First-principles data

LaSc2Al3, thin (110)-oriented layer, with a thickness of about 12 Å, orientation given in the ordered crystal's own axes by PBEsol -> DOS near EF (about ±0.2 eV) 0.634 states/eV per atom
FeIrPt6 in #12 by r²SCAN -> DOS near EF (about ±0.4 eV) 0.767 states/eV per atom, degree of spin polarisation around EF 3.15 %, largest single-site spin moment (m_max) 3.565 μ_B
V3Cr4 in #148, tin dopant on a vanadium site, 1-in-12 replacement by r2SCAN+SOC -> DOS near EF (about ±0.4 eV) 0.885 states/eV per atom
Ti2In2N in #166, (10-11) face, d_slab = 5.4 Å by r2SCAN+rVV10 -> DOS near EF (about ±0.2 eV) 0.884 states/eV per atom
Au12In3Sb in #42 by PET-OMat-S (machine-learned potential) (remark: doubtful: the cell and its end members may not have kept one structure) -> alloy formation enthalpy from the Pmmn parent compounds Au3In and Au3Sb 0.372 meV/atom
A15 Ti3Pt, cadmium dopant on a titanium site, 1-in-24 replacement by r²SCAN -> a-axis lattice constant 5.033 Å, mean dopant–neighbour distance over the 14 closest atoms 2.959 Å, atomic volume change ΔΩ/Ω0 0.644 %
La7Ir3 in #186, neutral hydrogen interstitial, supercell of 40 atoms by HSE06 -> DOS near EF (about ±0.4 eV) 0.836 states/eV per atom
V2CoPd in #123 by PBEsol -> DOS near EF (about ±0.4 eV) 1.070 states/eV per atom
TaNbNi2Si2 in Pmn21 by SevenNet-l3i5 (machine-learned potential) -> ΔEf -0.73 eV/atom
SrCuBiS3 in Cmcm, neutral Bi vacancy, 36-atom cell by r²SCAN -> net μ_spin per cell 3 μ_B, largest single-site spin moment (m_max) 0.282 μ_B
NbWMo3 in #107, (1 0 0) face, d_slab = 7.9 Å by r²SCAN -> surface energy γ 3.61 J/m2
Si2CSn in #42 by PBEsol -> shear modulus (VRH average) 52.14 GPa, modulus of elasticity (Hill average) 133.2 GPa, Poisson's ratio (Voigt–Reuss–Hill average) 0.277, longitudinal wave speed cL in a polycrystal 6.357 km/s, transverse elastic wave velocity in the polycrystal 3.528 km/s, elastic Debye temperature θD 442.2 K
LaScAgGa in #216, (1 1 0) face, d_slab = 7.6 Å by r²SCAN -> average distance from each atom to its closest neighbor 2.982 Å, geometric slab thickness excluding atomic radii 5.517 Å, closest atom–atom distance 2.917 Å
Zr2Ge in P-62m, (10-10) surface, 12.8 Å film by LDA -> workfunction 3.91 eV
NiAu2 in #139, (1 1 0) face, d_slab = 4.0 Å by PBEsol -> net spin moment 0.17 μB per atom
Co2Ni7, thin (11-20)-oriented layer, approximately 8 Å thick, {211} in cubic notation by HSE06 -> DOS near EF (about ±0.2 eV) 0.171 states/eV per atom, degree of spin polarisation around EF 15.81 %, largest single-site spin moment (m_max) 2.091 μ_B
BaCa4Zn in P4/mmm, (110) surface, 8.1 Å film by PET-OMAD-S (machine-learned potential) -> surface energy γ 0.40 J/m2
HfZr2Rh3, thin (001)-oriented layer, about 15 Å thick, orientation given in the ordered crystal's axes, with iridium in place of the outermost rhodium by optB86b-vdW -> DOS near EF (about ±0.2 eV) 0.495 states/eV per atom
Pd3Au3Ga2 in P-62m by HSE06 -> DOS near EF (about ±0.4 eV) 0.317 states/eV per atom
BaSr2Zn, thin (110)-oriented layer, about 8 Å thick, orientation given in the ordered crystal's axes, with lanthanum in place of the outermost barium by PBEsol -> DOS near EF (about ±0.2 eV) 1.268 states/eV per atom
BaMgLaBiO5 in #44 by optPBE-vdW (remark: doubtful: the cell and its end members may not have kept one structure) -> alloy formation enthalpy from the Immm parent compounds BaMgLa2O5 and BaMgBi2O5 -8.572 meV/atom
Ta3B2 in #127 by LDA -> DOS near EF (about ±0.4 eV) 0.293 states/eV per atom
spinel Mg2VO4, silver dopant on a magnesium site, 1-in-8 replacement by vdW-DF-C09 -> DOS near EF (about ±0.4 eV) 0.340 states/eV per atom, degree of spin polarisation around EF 95.13 %, net μ_spin per cell 2.999 μ_B, largest single-site spin moment (m_max) 0.876 μ_B
FeMoO4 in #216, neutral molybdenum-on-iron antisite defect, 24-atom cell, chemical potentials of the pure elements by mBEEF (remark: doubtful: it includes the strain energy of another functional's geometry) -> defect formation energy 1.45 eV
TaCr3S8 in #166, neutral sulfur vacancy (next to 3 Cr), supercell of 24 atoms by r²SCAN -> DOS near EF (about ±0.4 eV) 0.360 states/eV per atom, degree of spin polarisation around EF 87.48 %, net μ_spin per cell 16 μ_B, largest single-site spin moment (m_max) 2.761 μ_B
KAcSeTe in #160, (11-20) face, d_slab = 4.6 Å by HSE12 -> VBM depth below vacuum 5.46 eV
Fe4OF7 in #44, osmium dopant on an iron site (site 1 of 3), 1-in-12 replacement by r2SCANh -> calculated maximum gap around the Fermi energy 0.293 eV, calculated energy gap between occupied and unoccupied states 0.248 eV, net μ_spin per cell 3 μ_B, largest single-site spin moment (m_max) 3.793 μ_B
SnGe2 in #12, (1 0 0) face, 18.9 Å layer with hydrogen surface passivation by PBEsol -> workfunction 4.26 eV
CaPS3 in #148 by rVV10 (remark: without LO-TO splitting) -> highest Γ-point phonon frequency 534 1/cm
fluorite-type PtSn2, rhenium dopant on a tin site, 1-in-16 replacement by rMS-RPBEl (remark: doubtful: it includes the strain energy of another functional's geometry) -> substitution energy 3.15 eV
Ru3Co2Ni2 in #8, (0 1 0) face, d_slab = 5.1 Å by MACE-MPA-0 (machine-learned potential) -> surface energy γ 2.55 J/m2
Ru7Rh2Ni in P3m1, Pt substituting for Rh (next to 6 Rh and 6 Ru), 16.7% Pt by TM -> DOS near EF (about ±0.4 eV) 1.032 states/eV per atom